PBE0-D3(BJ)//ωB97X-D3(BJ) run on gas-phase dissociative electron attachment e⁻ + TiCl(NMe2) → TiCl⁻ + NMe2 (remark: not checked against measurements) finished: thermodynamic energy threshold E_thr at 0 K = 2.49 eV
r2SCAN+rVV10 run on Mo(CO)6 on the bare p(2×2)-reconstructed Ge(100) surface with buckled dimers, coverage 0.78 per nm², intact (remark: at best metastable, as a reacted form is lower in r2SCAN+rVV10) finished: adsorbate net charge from Bader analysis = -0.09 e, adsorption-induced vacuum level shift = -0.08 eV
ωB97M-V//ωB97X-D3(BJ) run on the gas-phase dissociation FeBr2(CO)2 → FeBr(CO)2 + Br (remark: not checked against measurements; a ground state's spin is unsure) finished: BDE at 0 K = 2.77 eV
DLPNO-CCSD(T)/CBS//B3LYP-D4 plus ωB97M-V/SMD solvation run on cleavage of the Si–Si bond in the Si cluster model Si(OH)F2-SiH3 by aqueous HF2⁻, 3 further explicit waters, etchant at 1 mol/L, associative path (remark: this method missed its lab check) finished: INT3 free energy at 25 °C referenced to infinitely separated reactants (after bond scission, with a new group on the reaction center) = 33.4 kJ mol⁻¹, Gibbs energy of the fourth intermediate relative to the separated reactants (with the bond broken and a new group on the center, 25 °C) = 35.6 kJ/mol, product-complex free energy at 25 °C, referenced to the free reactants = -134.0 kJ mol⁻¹
BEEF-vdW on rescaled rev-vdW-DF2 geometries run on Br in place of one Ni atom 4.0 Å below the ferromagnetic Ni(111) surface (remark: the same calculation in rev-vdW-DF2 missed its lab check on pure metals) finished: substitution energy with Br referenced to HBr(g) − ½ H2(g) and Ni to ferromagnetic bulk Ni = 2.91 eV
PBEsol ΔSCF on r2SCAN+rVV10 geometries run on bare α-Al2O3(0001), I atom (in HfI3; bonded to Hf, and to Al of the surface; one of 3 alike) of reacted HfI4 (split into HfI3 (on Al and O) and I (on Al)), coverage 0.73 per nm² (remark: not checked against measurements; other products may be lower) finished: EB(I 3d5/2) − EB(I 3d5/2, I bonded to Hf in HfI4 gas) = -0.64 eV
B2GP-PLYP-D3(BJ)//ωB97X-D3(BJ) run on Cl⁺ fragment ion production via e⁻ + YCl3(PH3) → YCl2(PH3) + Cl⁺ + 2e⁻ in the gas phase (remark: not checked against measurements) finished: thermodynamic energy threshold E_thr at 0 K = 18.71 eV
GGA-PBEsol run on AlN (P63mc, #186), ordered substitutional alloy with Sc occupying 1/6 of the Al sites, wurtzite structure, neutral Al5ScN6 cell of symmetry P31m, in shear on (10-10) along [-12-10], other stresses relaxed (remark: not checked against measurements; earlier instabilities weren't tested) finished: ideal shear strength (first maximum of the true stress) = 12.3 GPa, engineering shear strain γm corresponding to the stress maximum = 21 %, change in ideal shear strength relative to the pure host = -26.8 %
rev-vdW-DF2 run on Ni(CO) adsorbed on the Al/Ni-terminated NiAl(110) surface finished: q_ads (Bader) = -0.47 e, Δφ on adsorption at 0.94 nm² per adsorbate = 0.19 eV, top harmonic vibrational frequency of the adsorbed species = 2000 cm-1
r²SCAN run on diamond (C), Hf_C defect, charge 0 (remark: such values missed their lab check) finished: C 1s ΔBE (initial state, defective minus perfect crystal, 3-atom average at 1.9 Å from the defect center) = -2.04 eV, C 1s XPS binding energy shift from the pristine host (initial-state approximation, one atom 2.1 Å away from the defect center) = -1.95 eV, C 1s ΔBE (initial state, defective minus perfect crystal, 3-atom average at 2.3 Å from the defect center) = 0.62 eV, C 1s ΔBE (initial state, defective minus perfect crystal, 3-atom average at 2.6 Å from the defect center) = 0.68 eV, C 1s ΔBE (initial state, defective minus perfect crystal, 5-atom average at 2.7 Å from the defect center) = -0.02 eV
ωB97M(2)//PBE0-D3(BJ) run on gas-phase reaction Mo(NtBu)2(Me-amd)2 + NH3 → Mo(NtBu)2(NH2)(Me-amd) + HMe-amd, Me-amd: N,N'-dimethylacetamidinato (remark: not checked against measurements) finished: ΔH_298K for the reaction = 55.1 kJ mol⁻¹
transition-state theory on r2SCAN+rVV10 run on bare Cu(111), RuO4 adsorbed on a full inhibitor layer of 1,3-dimethylimidazol-2-ylidene (bound by IMe → C5H7N2* + ½ H2; 3.4 per nm²), 1.48 nm² cell (remark: not checked against measurements; the inhibitors move aside, over an unknown barrier; with estimated vibrations) finished: Arrhenius desorption activation energy of the intact molecule at 250 °C = 3.41 eV, log10 of the desorption prefactor of the molecularly adsorbed species in s⁻¹ at 250 °C = 17.0, lg(k_des/s⁻¹), molecular desorption, T = 150 °C = -23.6, lg(k_des/s⁻¹), molecular desorption, T = 250 °C = -15.8, lg(k_des/s⁻¹), molecular desorption, T = 350 °C = -10.5
PBE0-D3(BJ)//ωB97X-D3(BJ) run on dissociative electron ionisation of an isolated Co(CO)(NO)(OH2) molecule into Co(CO)(NO)⁺, neutral H2O and 2 outgoing electrons (remark: not checked against measurements) finished: thermodynamic energy threshold E_thr at 0 K = 8.18 eV
HSE06 on r2SCAN geometries run on In2O3 in the amorphous phase, O atom (bonded to 3 In; to 4 In without the defect; 1.48 Å from the defect) at an O vacancy (charge +2; the missing O was bonded to 4 In; nearest metals In at 2.2 Å, In at 2.3 Å, In at 2.3 Å, In at 2.7 Å and In at 3.6 Å) (remark: such values missed their lab check; a learned potential made the glass; includes a lasting rearrangement of the glass) finished: C_Q (e²qQ/h) of ¹⁷O = 3.66 MHz
HISS run on an O vacancy near the interface of amorphous Al2O3 on amorphous InGaZn4O7, 3.0 Å into the amorphous Al2O3 from interface 2, at a site bonded to 3 Al (remark: one site in one model; one charge is only metastable; includes a wider rearrangement of the stack; not converged with the cell's size; a lower structure may be missing; the same calculation in HSE06 missed its lab check) finished: +2/+1 CTL referenced to the VBM of amorphous InGaZn4O7 = 4.40 eV, +2/0 CTL referenced to the VBM of amorphous InGaZn4O7 = 3.80 eV
transition-state theory on ωB97M-V//r2SCAN+rVV10 run on amorphous SiO2 surface with an OH density of 4.1 nm⁻², reaction [C5H9O2]* + MoO2Cl2 → Cl* + [C5H9O2]MoO2Cl at a full inhibitor layer of pivalic acid (bound by tBuCOOH + OH* → C5H9O2* + H2O; 2.8 per nm²), 1.45 nm² cell, gas at 10 Pa (remark: not checked against measurements; one patch of a glass that a learned potential made; the slab has a lower form; with estimated vibrations) finished: lg(r_net / s⁻¹) per site, competing pathways excluded, T = 250 °C = -11.2, lg(r_net / s⁻¹) per site, competing pathways excluded, T = 400 °C = -8.8, lg(r_net / s⁻¹) per site, competing pathways excluded, T = 550 °C = -7.3
r2SCAN+rVV10//rev-vdW-DF2 run on the reaction CHCN* → CH* + CN* on Si-terminated CoSi2(111) (remark: not checked against measurements) finished: energy change of the surface reaction, each species adsorbed on its own = 0.81 eV
LDA run on perovskite CaTiO3 with 3 Ti replaced by Zr in a supercell of 8 formula units, one quasi-random cell, stress-free, space group P1, pseudocubic axes a ≤ b ≤ c (remark: the same calculation in PBEsol on the r2SCAN+rVV10 structure missed its lab check) finished: ε∞ along a = 5.48, bb component of the electronic dielectric tensor = 5.52, high-frequency dielectric constant along c = 5.49
harmonic transition-state theory on RPBE//rev-vdW-DF2 run on Si3H8_ads → SiH3SiH2SiH2_ads + H_ads on silicon-terminated NiSi2(111) (remark: the reactant is unbound in this method, so this means little) finished: log10 kf(200 °C) in s⁻¹ = 3.5, log10 kf(300 °C) in s⁻¹ = 5.0, log10 kf(400 °C) in s⁻¹ = 6.1
DD-PBE0 run on O vacancy capturing one H in amorphous In-Zn-O (In:Zn = 1:2), Fermi level at the conduction band minimum, against ½O2 and ½H2 (remark: a learned potential made the glass; not checked against measurements; some of its traps are shallow in r2SCAN, and may ionise in a larger cell) finished: std. dev. of formation energy over sites, q = -1 = 0.50 eV
HSE06 run on rutile SnO2 (P42/mnm), C on O's site, charge -1, spin 1/2, about C2v symmetry, nucleus: O with 3 Sn at 2.03 to 2.10 Å, 3.0 Å from the atom with the most spin, mean of 4 alike finished: integrated p spin density inside the atomic PAW sphere = 0.009 electrons
LAK ΔSCF on r2SCAN geometries run on amorphous multicomponent oxide with In, Ga and Zn cations in a mole ratio of 5:1:6, O atom (neighbours Zn at 1.98 Å (which has 4 O), Zn at 2.00 Å (4 O), In at 2.04 Å (4 O); 3.4 Å from the defect) at interstitial H (charge -1; as H on metal; nearest metals Zn at 1.6 Å, In at 2.0 Å, Zn at 3.0 Å, Ga at 3.1 Å and Zn at 3.2 Å) (remark: not checked against measurements; a learned potential made the glass; usually not the lowest form at this charge; without the cell's charged background, about 0.2 eV higher per unit of positive charge) finished: EB(O 1s) − ⟨EB(O 1s, defect-free film)⟩ = -0.19 eV
PBEsol on r2SCAN+rVV10 geometries run on Ruddlesden-Popper Sr3Ti2O7 with 2 Hf for Ti in 2 formula units, lowest arrangement found, stress-free, space group Cc, the ideal Ruddlesden-Popper cell's axes a ≤ b (remark: not checked against measurements) finished: mean Born dynamical charge of strontium in the a direction = 2.41 e, mean Born effective charge Z*bb of Sr = 2.41 e, mean Born effective charge Z*cc of Sr = 2.73 e, mean Born dynamical charge of titanium in the a direction = 6.56 e, mean Born effective charge Z*bb of Ti = 6.56 e, mean Born effective charge Z*cc of Ti = 5.36 e
HSE06 (partly with r2SCAN force constants) + T-matrix and Boltzmann transport run on cubic BP, As_B defect, charge +2, no free-carrier scattering, 1e20 defects/cm³ (remark: the same calculation in r2SCAN missed its lab check on dopants that give free carriers; from a small supercell, whose images affect the defect strongly) finished: mode-averaged phonon-defect scattering rate at 1.5 THz with only the interatomic force constants (IFCs) perturbed = 0.011 ns⁻¹, mode-averaged phonon-defect scattering rate at 2 THz with only the interatomic force constants (IFCs) perturbed = 0.035 ns⁻¹, mode-averaged phonon-defect scattering rate at 3 THz with only the interatomic force constants (IFCs) perturbed = 0.20 ns⁻¹, mode-averaged phonon-defect scattering rate at 4 THz with only the interatomic force constants (IFCs) perturbed = 0.78 ns⁻¹, mode-averaged phonon-defect scattering rate at 6 THz with only the interatomic force constants (IFCs) perturbed = 9.0 ns⁻¹, mode-averaged phonon-defect scattering rate at 8 THz with only the interatomic force constants (IFCs) perturbed = 58 ns⁻¹